DFT results

AM05 predicts that TiMnFePt [Pmmm] (+2.4% [001] uniaxial strain) has a theoretical band-gap energy of 0.00 eV.

DFT-PBEsol gives Fe2Co2Ni [R3m] (remark: doubtful) a density of states N(E) averaged over approximately EF ± 0.2 eV of 1.082 states/eV per atom and a spin polarization ratio near the Fermi energy of -38.04 %.